According to LAK + Boltzmann transport with a constant mean free path, Sn₃AlZr₅ [P6₃/mcm, hexagonal] (r2SCAN structure) (remark: not checked against measurements) has a transverse Lorentz-force magnetoresistance Δρ/ρ (mean over three axes, B × MFP = 100 T nm) of 4.5 %, a transverse Lorentz-force magnetoresistance Δρ/ρ (mean over three axes, B × MFP = 1000 T nm) of 88 %, an orbital magnetoresistance with field parallel to current (average of three axes, B times mean free path = 100 T nm) of 1.9 % and an orbital magnetoresistance with field parallel to current (average of three axes, B times mean free path = 1000 T nm) of 26 %.

At the scalar-relativistic r2SCAN level, an isolated neutral In–W atom pair (lowest electronic state found) shows a gap from the lowest to the next electron configuration found with the atoms 0.9 Å apart of 0.12 eV, a gap from the lowest to the next electron configuration found with the atoms 1 Å apart of 0.11 eV, a gap from the lowest to the next electron configuration found with the atoms 1.1 Å apart of 0.27 eV, a gap from the lowest to the next electron configuration found with the atoms 1.2 Å apart of 0.05 eV, a gap from the lowest to the next electron configuration found with the atoms 1.3 Å apart of 0.02 eV and a gap from the lowest to the next electron configuration found with the atoms 1.4 Å apart of 0.62 eV.

According to ωB97X-D3(BJ), the transition state of the gas-phase protolysis Ni(CH2CHCH2)Cp + HI → Ni(CH2CHCH2)I + CpH (singlet path) has a d(Ni–C) of the breaking bond of 2.11 Å, a breaking-bond Ni-C MBO of 1.78, a d(H–I) of the breaking bond of 2.01 Å, a breaking-bond H-I MBO of 0.49, a r_Ni–I (forming bond) of 3.75 Å and a MBO(Ni···I) for the bond being formed of 0.07.

According to r2SCAN+rVV10, a Mo atom (in ClMoO2; bonded to 2 O and Cl, and to 3 O of the surface) of the adsorbed product of the step MoO2Cl2 → MoO2Cl* + Cl* on bare (110) surface of rutile SnO₂ (coverage 0.78 per nm²) (remark: the product may have lower forms) has a minimum Mo–O bond length of 1.66 Å, a length of the longest molybdenum–oxygen bond of 1.79 Å, an interatomic distance between bonded Mo and Cl atoms of 2.48 Å, a shortest adsorbate–surface Mo–O distance of 1.93 Å, a longest adsorbate–surface Mo–O bond of 2.45 Å and a height h above the top non-H atom of the adsorbate-free slab of 0.9 Å.